DFT results

GGA-PBEsol predicts that the neutral C_Ni defect in CuNiY₂C [No. 123] (30-atom host supercell) has a near-Fermi-level density of states (DOS, window half-width ≈ 0.4 eV) of 0.648 states/eV per atom.

r2SCAN meta-GGA gives the Ge_Ga defect (10-fold site) in Ga₃Cu₂Sc₃ [No. 63] (1 of 18 replaced) a near-Fermi-level density of states (DOS, window half-width ≈ 0.4 eV) of 0.552 states/eV per atom.

SOGGA gives the neutral In_Rh defect in In₄Rh [No. 10] (30-atom host supercell) a near-Fermi-level density of states (DOS, window half-width ≈ 0.4 eV) of 0.485 states/eV per atom.

GGA-PBEsol gives Hf7TiZn2Ge2C4 [Aem2] (far pair) a near-Fermi-level density of states (DOS, window half-width ≈ 0.4 eV) of 0.449 states/eV per atom and a pair interaction energy (negative = attractive) of 0.032 eV.

GGA-PBEsol predicts that the W_Ti defect in Al₂Ni₄TiSc [No. 123] (1 of 4 replaced) has a near-Fermi-level density of states (DOS, window half-width ≈ 0.4 eV) of 0.672 states/eV per atom.

HSE06 hybrid DFT predicts that Mg substituting for Ti (3-fold site) in Ti3ZnC2 [P63/mmc] (1 in 24) has a near-Fermi-level density of states (DOS, window half-width ≈ 0.4 eV) of 0.318 states/eV per atom.

r2SCAN meta-GGA gives Sr5Ag3 [Fmmm] a near-Fermi-level density of states (DOS, window half-width ≈ 0.4 eV) of 0.674 states/eV per atom.

v2-sregTM gives HgPd₅As [No. 123] a near-Fermi-level density of states (DOS, window half-width ≈ 0.4 eV) of 0.441 states/eV per atom.

GGA-PBEsol gives the Ge_Sn defect (8-fold site) in Sn₅AgSr₂ [No. 107] (1 of 20 replaced) a near-Fermi-level density of states (DOS, window half-width ≈ 0.4 eV) of 0.421 states/eV per atom.

GGA-PBEsol gives the As_Si defect in Hf₂Si (dihafnium silicide) [No. 140] (1 of 8 replaced) a near-Fermi-level density of states (DOS, window half-width ≈ 0.4 eV) of 0.437 states/eV per atom.

r2SCAN+rVV10 predicts that the Si_Bi defect in GeBiTe₃ [No. 11] (doped with 12.5% silicon) has a near-Fermi-level density of states (DOS, window half-width ≈ 0.4 eV) of 0.459 states/eV per atom.

rMS-RPBEl gives the Cd_Cu defect in CuNi₄La [No. 216] (1 of 4 replaced) a near-Fermi-level density of states (DOS, window half-width ≈ 0.4 eV) of 0.926 states/eV per atom.

HSE06 hybrid DFT gives HfTi3Au4 [Fmm2] a near-Fermi-level density of states (DOS, window half-width ≈ 0.4 eV) of 0.482 states/eV per atom, a spin polarisation near the Fermi level of -4.20 %, a largest local magnetic moment (spin contribution) of 1.232 μ_B and a ΔE_mix vs. Pmma TiAu and Pmma HfAu of -32.51 meV per atom.

r2SCAN+SOC predicts that a neutral B interstitial in Ti3Te [Pm-3n] (32-atom cell) has a near-Fermi-level density of states (DOS, window half-width ≈ 0.4 eV) of 1.128 states/eV per atom.

GGA-PBEsol predicts that the neutral V_Ni defect (site 3 of 3) in Ni₅Pt₃Fe₄ [No. 6] (24-atom host supercell) has a near-Fermi-level density of states (DOS, window half-width ≈ 0.4 eV) of 1.028 states/eV per atom, a spin polarisation near the Fermi level of -43.45 %, a total spin moment per cell of 30.68 μ_B and a largest local magnetic moment (spin contribution) of 2.909 μ_B.

DFT-LDA gives the neutral V_Ba defect in Mg₃CaBa₂ [No. 123] (24-atom host supercell) a near-Fermi-level density of states (DOS, window half-width ≈ 0.4 eV) of 0.886 states/eV per atom.

r2SCAN meta-GGA gives Ca2Ni4AlGa3 [C222] a near-Fermi-level density of states (DOS, window half-width ≈ 0.4 eV) of 0.554 states/eV per atom.

rVV10 gives the As_S defect (site 1 of 2) in PtSnS₂Te₂ [No. 156] (1 of 8 replaced) a near-Fermi-level density of states (DOS, window half-width ≈ 0.4 eV) of 0.331 states/eV per atom.

r2SCAN-L predicts that the neutral V_Zr defect (4-fold site) in GaZr₄C₂ [No. 63] (42-atom host supercell) has a near-Fermi-level density of states (DOS, window half-width ≈ 0.4 eV) of 0.519 states/eV per atom.

r2SCAN meta-GGA predicts that the neutral V_Te defect (2-fold site) in As₂Te₅ [No. 12] (35-atom host supercell) has a near-Fermi-level density of states (DOS, window half-width ≈ 0.4 eV) of 0.245 states/eV per atom.

r2SCAN+rVV10 predicts that the neutral V_Au defect in AuLi₂Ge [No. 216] (32-atom host supercell) has a near-Fermi-level density of states (DOS, window half-width ≈ 0.4 eV) of 0.266 states/eV per atom.

GGA-PBEsol gives Pd substituting for V in VIr3 [Pm-3m] (1 in 8) a near-Fermi-level density of states (DOS, window half-width ≈ 0.4 eV) of 0.738 states/eV per atom.

r2SCAN+SOC gives the neutral Xeᵢ defect in La₈Si₅As [No. 82] (28-atom host supercell) a near-Fermi-level density of states (DOS, window half-width ≈ 0.4 eV) of 0.670 states/eV per atom.

AM05 gives the neutral Hᵢ defect in AgBa₃Sb₂O₉ [No. 164] (45-atom host supercell) (remark: doubtful: a missing or small moment may come from starting with too little spin, or none) a near-Fermi-level density of states (DOS, window half-width ≈ 0.4 eV) of 0.204 states/eV per atom.

r2SCAN+SOC predicts that the neutral Vac_Ta defect (site 4 of 4) in VTa₇C₈ [No. 2] (32-atom host supercell) has a near-Fermi-level density of states (DOS, window half-width ≈ 0.4 eV) of 0.318 states/eV per atom.

BLYP predicts that Ti7Ni3 [P63mc] has a near-Fermi-level density of states (DOS, window half-width ≈ 0.4 eV) of 1.331 states/eV per atom.

vdW-DF3-opt1 predicts that the Cu_Pt defect (next to 4 Pd and 8 Pt) in PdPt₆Mo [No. 123] (1 of 24 replaced) has a near-Fermi-level density of states (DOS, window half-width ≈ 0.4 eV) of 0.997 states/eV per atom.

GGA-PBEsol predicts that Ga substituting for Si in NiSi [Pmmn] (1 in 16) has a near-Fermi-level density of states (DOS, window half-width ≈ 0.4 eV) of 0.256 states/eV per atom.

MS0 predicts that the neutral V_Nb defect in ZnRh₃Nb₂ [No. 123] (24-atom host supercell) has a near-Fermi-level density of states (DOS, window half-width ≈ 0.4 eV) of 0.622 states/eV per atom.

GGA-PBEsol gives the Zr_La defect in PdLa [No. 62] (doped with 25% zirconium) a near-Fermi-level density of states (DOS, window half-width ≈ 0.4 eV) of 0.783 states/eV per atom.

DFT-LDA gives the Ta_Ge defect in Ni₂Ge (dinickel germanide) [No. 194] (doped with 16.7% tantalum) a near-Fermi-level density of states (DOS, window half-width ≈ 0.4 eV) of 0.527 states/eV per atom.

SCAN+rVV10 predicts that the neutral V_Al defect (site 4 of 4) in Al₈Mg₃Ca [No. 156] (36-atom host supercell) has a near-Fermi-level density of states (DOS, window half-width ≈ 0.4 eV) of 0.429 states/eV per atom.